DFT results

v2-sregTM gives the (101̄0) facet of trigonal Mo₂PtC (space group P3̄m1) (7.5 Å thick film) a DOS within ~0.2 eV of EF of 0.672 states/eV per atom. MS-B86bl gives the (100) surface of CaNiAgGe (space group P4/nmm) (7.9 Å film) a DOS within ~0.2 eV of EF of 0.393 states/eV per atom. DFT (r2SCAN) predicts that the (110) facet of cubic NbFeIrAl (space group F4̄3m) (4.3 Å thick film) has a DOS within ~0.2 eV of EF of 0.675 states/eV per atom, a spin polarisation near the Fermi level of 31.26 % and a maximum site-projected spin moment of 2.635 μB. rev-vdW-DF2 gives the (110) facet of cubic MnCoPtGa (space group F4̄3m) (8.4 Å thick film) a DOS within ~0.2 eV of EF of 0.624 states/eV per atom, a spin polarisation near the Fermi level of -8.37 % and a maximum site-projected spin moment of 3.634 μB. OFR2 predicts that tetragonal Hf₂Zn (space group I4/mmm) has a DOS within ~0.2 eV of EF of 0.702 states/eV per atom and a mean carrier speed at the Fermi energy of 3.973 10⁵ m/s. DFT-PBEsol predicts that the (101̄0) facet of hexagonal Mg₃PdGa₂Al₃ (space group P6̄2m) (11.9 Å thick film) has a DOS within ~0.2 eV of EF of 0.373 states/eV per atom. N12 gives the (001) facet of monoclinic TaW₂ (space group C2/m) (12.1 Å thick film) a DOS within ~0.2 eV of EF of 0.686 states/eV per atom. DFT (r2SCAN) predicts that the (10-11) surface of U2PN2 (space group P-3m1) (8.7 Å film) (remark: doubtful: the average over energy may be far from the value at the Fermi level itself, and can even change the other way) has a DOS within ~0.2 eV of EF of 0.550 states/eV per atom. HSE12s gives the (001) surface of FePt2 (space group I4/mmm) (17.0 Å film) a DOS within ~0.2 eV of EF of 0.379 states/eV per atom, a spin polarisation near the Fermi level of -29.16 % and a maximum site-projected spin moment of 3.654 μB. DFT (r2SCAN) gives cubic YScZnIn (space group F4̄3m) a DOS within ~0.2 eV of EF of 0.682 states/eV per atom and a mean carrier speed at the Fermi energy of 3.412 10⁵ m/s. SG4 predicts that the (110) facet of tetragonal TaRh₄Al₅ (space group P4/mmm) (8.3 Å thick film) has a DOS within ~0.2 eV of EF of 0.488 states/eV per atom. HSE12s predicts that the (0001) surface of Au2AgZn4 (space group R-3m) (6.9 Å film) has a DOS within ~0.2 eV of EF of 0.309 states/eV per atom. DFT (LDA) predicts that the (100) facet of tetragonal BaAuIn₂Ge (space group I4mm) (9.3 Å thick film) has a DOS within ~0.2 eV of EF of 0.658 states/eV per atom. DFT-PBEsol gives tetragonal Rh₄PtGa₅ (space group P4/mmm) a DOS within ~0.2 eV of EF of 0.356 states/eV per atom, a polycrystalline shear modulus in the Voigt-Reuss-Hill approximation of 48.74 GPa, a VRH Young's modulus of 135.5 GPa, a C11 of 303.4 GPa, a C12 of 123.2 GPa and a C13 of 194.6 GPa. hybrid DFT (HSE06) predicts that the (101) surface of Ir3Si (space group I4/mcm) (10.9 Å film) has a DOS within ~0.2 eV of EF of 0.439 states/eV per atom. DFT (LDA) predicts that the (112̄0) facet of hexagonal Ti₄SiC₂S (space group P6̄m2) (7.7 Å thick film) has a DOS within ~0.2 eV of EF of 0.550 states/eV per atom. SOGGA gives the (100) facet of monoclinic MgPd₂Ag₆ (space group C2/m) (11.5 Å thick film) (remark: doubtful) a DOS within ~0.2 eV of EF of 0.345 states/eV per atom. mBEEF gives a (001) film of TaRh (about 11 Å thick ({0001} on the underlying hexagonal axes), with Ir for the outermost Rh) (remark: doubtful: the cells may differ in a second way, such as a distortion that only some of them made, so their differences needn't come from the stated change) a DOS within ~0.2 eV of EF of 0.663 states/eV per atom. DFT-PBEsol gives the (010) facet of orthorhombic W₂GeSi₃ (space group Immm) (7.9 Å thick film) a DOS within ~0.2 eV of EF of 0.595 states/eV per atom. rev-vdW-DF2 predicts that the (100) surface of Ta6Nb5 (space group C2/m) (17.6 Å film) has a DOS within ~0.2 eV of EF of 1.301 states/eV per atom. DFT (LDA) gives hexagonal MnS₂ (space group P6₃mc) a DOS within ~0.2 eV of EF of 0.622 states/eV per atom, a spin polarisation near the Fermi level of -10.39 % and a maximum site-projected spin moment of 2.571 μB. Experiment gives MnS2 (Pa-3) an ordered moment of 5 μB (for Mn, 4.2 K). DFT-PBEsol predicts that the (100) surface of Au3GeSb (space group P-1) (8.5 Å film) has a DOS within ~0.2 eV of EF of 0.358 states/eV per atom. HSE12 gives tetragonal CaNi₂Cu₄ (space group I4/mmm) a DOS within ~0.2 eV of EF of 0.281 states/eV per atom. SOGGA gives tetragonal La₂Ir₂Pt₂P₃ (space group I4̄m2) a DOS within ~0.2 eV of EF of 0.373 states/eV per atom. hybrid DFT (HSE06) predicts that the (110) surface of Au8Ag (space group I4/mmm) (12.2 Å film) has a DOS within ~0.2 eV of EF of 0.258 states/eV per atom. DFT-PBEsol predicts that the (112̄0) facet of hexagonal InVSe₂ (space group P6̄m2) (9.8 Å thick film) has a DOS within ~0.2 eV of EF of 0.549 states/eV per atom. hybrid DFT (HSE06) predicts that the (112̄0) facet of trigonal TiMo₃Ga₂C₂ (space group P3m1) (4.5 Å thick film) has a DOS within ~0.2 eV of EF of 0.350 states/eV per atom. MS0 predicts that HfNbSnS6 (space group P312) has a DOS within ~0.2 eV of EF of 0.231 states/eV per atom. MS-PBEl gives SrPdP (space group P-6m2) a DOS within ~0.2 eV of EF of 0.423 states/eV per atom and a mean carrier speed at the Fermi energy of 6.258 10⁵ m/s. DFT-PBEsol predicts that the (100) facet of tetragonal MoPtNi₂ (space group I4̄m2) (7.3 Å thick film) (remark: doubtful: the average over energy may be far from the value at the Fermi level itself, and can even change the other way) has a DOS within ~0.2 eV of EF of 1.010 states/eV per atom. DFT (r2SCAN) gives the (110) facet of tetragonal Ti₂NbSb (space group P4/mmm) (4.9 Å thick film) a DOS within ~0.2 eV of EF of 1.037 states/eV per atom. DFT (r2SCAN) gives tetragonal V₄N₃ (space group I4/mmm) a DOS within ~0.2 eV of EF of 0.578 states/eV per atom.